Calculated properties

HSE06 predicts that interstitial Al in zinc-blende InSb in F-43m (with the pure elements as reservoirs) (remark: an unsure finite-size correction; a lower state may be missing; not checked against measurements) has a ΔHf (EF = E_VBM + Eg/2) of 1.55 eV, a preferred defect charge q with the electron chemical potential at mid-gap of 1 e and a charge-state +1 formation energy (EF at the VB maximum) of 1.37 eV. r²SCAN with HSE06 band edges gives In incorporated on the Al sublattice (In_Al) in wurtzite AlN (using elemental reference phases for the atomic chemical potentials) (remark: not checked against measurements) a ΔHf (EF = E_VBM + Eg/2) of 3.70 eV and a preferred defect charge q with the electron chemical potential at mid-gap of 0.00 e. HSE06 predicts that W incorporated on the Al sublattice (W_Al) in alpha-AlF₃ (using elemental reference phases for the atomic chemical potentials) (remark: a hybrid suits this metal reservoir poorly; not checked against measurements) has a ΔHf (EF = E_VBM + Eg/2) of 6.85 eV, a preferred defect charge q with the electron chemical potential at mid-gap of 1 e, a charge-state +3 formation energy (EF at the VB maximum) of -3.42 eV, a charge-state +2 formation energy (EF at the VB maximum) of -1.79 eV, a charge-state +1 formation energy (EF at the VB maximum) of 1.58 eV and a charge-state 0 formation energy (EF at the VB maximum) of 7.16 eV. rev-vdW-DF2 with HSE06 band edges gives H in an interstitial position (Hᵢ) in ordered Sc₀.₁₂₅Al₀.₈₇₅N in Cm, No. 8 (ordered alloy, chemical potentials referenced to the elemental phases) (remark: a lower state may be missing; not checked against measurements) a ΔHf (EF = E_VBM + Eg/2) of 0.94 eV and a preferred defect charge q with the electron chemical potential at mid-gap of 1 e. r²SCAN with HSE06 band edges gives interstitial F in zinc-blende BP in F-43m (with the pure elements as reservoirs) (remark: a lower state may be missing; not checked against measurements) a ΔHf (EF = E_VBM + Eg/2) of 1.52 eV and a preferred defect charge q with the electron chemical potential at mid-gap of 1 e. rev-vdW-DF2 with HSE06 band edges predicts that As in an interstitial position (Asᵢ) in bixbyite Sc₂O₃ (using elemental reference phases for the atomic chemical potentials) (remark: a lower state may be missing; not checked against measurements) has a ΔHf (EF = E_VBM + Eg/2) of 4.66 eV and a preferred defect charge q with the electron chemical potential at mid-gap of 1 e. rev-vdW-DF2 with HSE06 band edges predicts that C incorporated on the In sublattice (C_In) in ordered In₀.₁₂₅Al₀.₈₇₅N in Cm, No. 8 (ordered alloy, chemical potentials referenced to the elemental phases) (remark: not checked against measurements) has a ΔHf (EF = E_VBM + Eg/2) of 1.89 eV and a preferred defect charge q with the electron chemical potential at mid-gap of 1 e. rev-vdW-DF2 with HSE06 band edges predicts that Fe in an interstitial position (Feᵢ) in cubic AlSb (using elemental reference phases for the atomic chemical potentials) (remark: a lower state may be missing; not checked against measurements) has a ΔHf (EF = E_VBM + Eg/2) of 2.17 eV and a preferred defect charge q with the electron chemical potential at mid-gap of 0.00 e. rev-vdW-DF2 with HSE06 band edges gives Cl incorporated on the Se sublattice (Cl_Se) in gamma-InSe in R3m, No. 160 (substitutional 3a site bonded to 3 In, mean bond length at the site 2.65 Å, atoms exchanged with the pure elemental phases) (remark: not checked against measurements) a ΔHf (EF = E_VBM + Eg/2) of -0.21 eV and a preferred defect charge q with the electron chemical potential at mid-gap of 1 e. HSE06 gives Ar in an interstitial position (Arᵢ) in zinc-blende Ge₀.₅Si₀.₅ in F-43m, No. 216 (using elemental reference phases for the atomic chemical potentials) (remark: a lower state may be missing; not checked against measurements) a ΔHf (EF = E_VBM + Eg/2) of 5.86 eV, a preferred defect charge q with the electron chemical potential at mid-gap of 0.00 e and a charge-state 0 formation energy (EF at the VB maximum) of 5.86 eV. r²SCAN with HSE06 band edges gives As on Si's site in GeSi3 in P-4m2 (an ordered alloy, on the 2g site with 2 Si + 2 Ge neighbours at a mean 2.38 Å, with the pure elements as reservoirs) (remark: not checked against measurements) a ΔHf (EF = E_VBM + Eg/2) of 0.12 eV and a preferred defect charge q with the electron chemical potential at mid-gap of 1 e. rev-vdW-DF2 with HSE06 band edges gives Zn in an interstitial position (Znᵢ) in 2H-WSe₂ (using elemental reference phases for the atomic chemical potentials) (remark: a lower state may be missing; not checked against measurements) a ΔHf (EF = E_VBM + Eg/2) of 1.91 eV and a preferred defect charge q with the electron chemical potential at mid-gap of 0.00 e.